DFT results

Task: estimate the HSE06 result for a (110)-oriented Al$_2$SiS surface (I$\bar{4}$2d) (7.8 Å thick film).
Answer: calculated band gap 1.30 eV

Q: What does MS-B86bl give for aluminum-site copper (CuAl) (site 2 of 2) in grossite (CaAl$_4$O$_7$) (1-in-16 replacement)?
A: The net spin moment of the cell is 2 μB and the largest spin moment on one atom is 0.978 μB.

Task: estimate the HSE06+BSE result for WInO$_4$ (P$\bar{3}$m1).
Answer: binding energy of the lowest direct exciton 1.440 eV, energy of the lowest bright exciton 4.210 eV and refractive index at 589 nm with excitons 1.969

Q: What does HSE06 give for hafnium-site molybdenum (MoHf) (12-fold site) in Hf$_5$Te$_4$ (I4/m) (20% Mo doping)?
A: The density of states within about 0.4 eV of the Fermi level is 0.372 states/eV per atom.

Task: estimate the HISS result for SrCuTeO6 (P312) (remark: doubtful: the run may have ended in a false, metastable or unconverged electronic or spin state).
Answer: largest spin moment on one atom 0.826 μB

Task: estimate the PBEsol result for a (100) surface slab of AgCu$_4$Al$_2$ (around 8 Å in thickness, indices relative to the ordered structure's axes).
Answer: density of states within about 0.2 eV of the Fermi level 0.327 states/eV per atom

Task: estimate the PBEsol result for ruthenium-site zinc (ZnRu) in RuB$_2$ (Pmmn) (1-in-8 replacement).
Answer: density of states within about 0.4 eV of the Fermi level 0.265 states/eV per atom

Q: What does PBEsol give for the (110) surface of In2AlP3 (Cmc21) (11.9 Å film)?
A: The ionization potential is 5.42 eV.

Q: What does HSE06 give for a (100)-oriented LaPd$_5$Ag$_2$ surface (I4/mmm) (4.2 Å thick film) (remark: doubtful: it includes the strain energy of another functional's geometry)?
A: The surface energy is 1.16 J/m2.

Q: What does LDA give for As substituting for Se (site 2 of 3) in TiMo3S5Se3 (Cm) (1 in 6) (remark: doubtful: it includes the strain energy of another functional's geometry)?
A: The substitution energy is 1.48 eV.

Q: What does r2SCAN give for a neutral vanadium-on-titanium antisite in Ti$_2$VAu (P4$_2$/mmc) (supercell size: 32 atoms)?
A: The density of states within about 0.4 eV of the Fermi level is 0.988 states/eV per atom.

Q: What does PBEsol give for famatinite (Cu$_3$SbS$_4$)?
A: The density of states within about 0.4 eV of the Fermi level is 0.335 states/eV per atom.

Task: estimate the r2SCAN result for SrCaAuP (Cm).
Answer: bulk modulus 34 GPa

Q: What does r2SCAN+D3(BJ)-ATM give for Cu5Si10Ge2P13 (Cm) (close pair)?
A: The interaction energy of the pair (negative for attraction) is -0.732 eV.

Task: estimate the HSE06 result for Ca$_4$MgTe$_5$ (Immm).
Answer: calculated band gap 2.41 eV

Q: What does PBEsol give for a (10$\bar{1}$0)-oriented CmCl$_3$ surface (P6$_3$/m) (6.4 Å thick film)?
A: The electron affinity is 4.90 eV.

Task: estimate the HSE06 result for calcium-site magnesium (MgCa) in CaPtF$_6$ (R$\bar{3}$) (1-in-4 replacement).
Answer: calculated widest gap near the Fermi level 4.337 eV and calculated gap between filled and empty levels 4.337 eV

Q: What does SG4 give for zinc-site mercury (HgZn) in Ba$_3$Zn$_2$Sn$_2$ (C2/m) (1-in-8 replacement) (remark: doubtful: it includes the strain energy of another functional's geometry)?
A: The substitution energy is -0.69 eV.

Q: What does PBEsol give for Hf$_2$TiMoSi$_2$ (P2$_1$/m) (remark: without LO-TO splitting)?
A: The highest zone-center phonon is 414 cm-1.

Q: What does r2SCAN+rVV10 give for SnBiSe$_3$ (R$\bar{3}$)?
A: The median energy of the optical transitions is 3.376 eV.

Q: What does EAM (force field) give for a (110)-oriented Ti$_2$MoPd surface (Fm$\bar{3}$m) (11.0 Å thick film)?
A: The surface energy is 1.52 J/m2.

Q: What does HSE06 give for CdHg2Te3 (I-4m2)?
A: The calculated band gap is 0.36 eV.

Q: What does SevenNet-l3i5 (machine-learned potential) give for a neutral hydrogen interstitial (H$_{i}$) in FeNi$_6$Zn (P4/mmm) (32-atom cell, μ$_i$ = μ$_i$(pure element))?
A: The formation energy is 0.05 eV.

Task: estimate the PBEsol result for the (001) surface of ZrTa5Ru6 (P2/m) (6.8 Å film).
Answer: density of states within about 0.2 eV of the Fermi level 0.646 states/eV per atom

Task: estimate the PET-OMAD-S (machine-learned potential) result for Ga substituting for Al (next to 6 Ag, 7 Al and 1 Y) in YAg5Al7 (C2) (1 in 14).
Answer: substitution energy 0.00 eV

Q: What does r2SCAN give for Zr4CoPd (P4/mcc)?
A: The density of states within about 0.4 eV of the Fermi level is 1.053 states/eV per atom.

Q: What does PBEsol give for ordered Ba$_{1.5}$Sr$_{0.5}$Sb$_2$O$_7$ (Amm2)?
A: The volume is 14.7 Å³/atom.

Task: estimate the r2SCAN result for a (100)-oriented LaPdGe$_2$Si surface (I4mm) (11.1 Å thick film).
Answer: work function 3.91 eV

Task: estimate the HSE06+D3 result for an isolated sheet of PdPS (Pbcn) (1 monolayer).
Answer: ionization potential 6.45 eV

Q: What does HSE06 give for Co$_2$Ni$_2$InSnSb$_2$ (Pmm2)?
A: The longitudinal speed of sound in a polycrystal is 4.764 km/s, the transverse speed of sound in a polycrystal is 2.464 km/s and the elastic Debye temperature is 321.4 K.

Q: What does r2SCAN give for a (100) surface slab of TaNb$_2$W$_2$Mo (~10 Å thick, indexed on the ordered crystal's axes, outermost Mo replaced by Al)?
A: The density of states within about 0.2 eV of the Fermi level is 0.881 states/eV per atom.

Q: What does r2SCAN+SOC give for TiTa5Al2C4 (P3m1)?
A: The density of states within about 0.4 eV of the Fermi level is 0.273 states/eV per atom.